Calculated properties

r2SCAN+rVV10 gives monoclinic P21/c Hf₀.₅Zr₀.₅O₂ with 3.12% cation-site Ca doping and 1.56% of O sites vacant for charge compensation (epitaxially strained to the (111) plane of the polar phase at +1% biaxial strain, in its own lowest-energy orientation, single Zr₁₆Hf₁₅CaO₆₃ SQS) (remark: not checked against measurements) a shortest edge of the pseudocubic cell of 4.943 Å, a middle edge of the pseudocubic cell of 5.096 Å and a longest edge of the pseudocubic cell of 5.304 Å.
DFT (PBEsol) gives tetragonal (P42/nmc) HfO2 with Ce on 12.5% of the cation sites (clamped to the polar phase's (111) plane at +2% biaxial strain, in its own lowest orientation, one quasi-random Hf28Ce4O64 cell) (remark: not checked against measurements; the tetragonal cell is distorted, and is tetragonal only on average) a shortest edge of the pseudocubic cell of 5.121 Å, a middle edge of the pseudocubic cell of 5.150 Å and a longest edge of the pseudocubic cell of 5.235 Å.